DFT results

rev-vdW-DF2 gives the reaction Al(acac)(CH3)2* → Al(CH3)2* + acac* on Ru(0001) (acac: acetylacetonate) (remark: this method puts whole depositions too far uphill; a pose with a barely broken bond is lower) a reaction energy (each species adsorbed separately) of 0.67 eV. optB88-vdW//rev-vdW-DF2 gives Si2H6(ads) → SiH3SiH2(ads) + H(ads) on Mo(110) at an O precoverage of 10.7 nm⁻² (1.12 nm² cell) (remark: not checked against measurements; the layer rearranges into a higher form than its reference, and a lower one may exist; an adsorbate has partly split; an adsorbed state may be short-lived; it may split as it lands; the layer rearranges into a lower form than its reference; the layer has a lower arrangement that the search missed) a reaction energy (each species adsorbed separately) of -0.92 eV.